DFT results

We ran HSE on a Ga atom occupying a B lattice site in In₃BN₄ in P6₃mc (25% Ga) and found that its lattice parameter a is 6.644 angstrom, its c-axis length is 5.390 angstrom, its ⟨d⟩ from the doped site to its 4 NNs is 1.912 angstrom and its ΔV/V (per-atom volumes) is 3.924 %.
When Y₆Rh₅Ga in Immm is calculated with r2SCAN+rVV10, the formation energy is -0.82 eV atom⁻¹.